Computed values

Formula	Symmetry	Case	Method	Defect formation enthalpy ΔHf [eV]
Ga8Te3SeS4	No. 1	neutral Se-on-Te antisite defect (site 1 of 3), 32 atoms per supercell, pure elements as reference	rVV10	-0.52